First-principles data

| Compound | Space group | Functional | Remark | ΔE_mix vs. Pmmm Ta2WMoAl12 and Pmmm Zr2WMoAl12 [meV atom⁻¹] |
|---|---|---|---|---|
| ZrTaWMoAl12 | Pmm2, No. 25 | GGA-PBE | doubtful: it includes the strain energy of another functional's geometry | -6.093 |